Calculated properties

europium yttrium vanadium oxide Eu3YV4O16 (space group C222) by r2SCAN meta-GGA -> m_e* 49.00 m0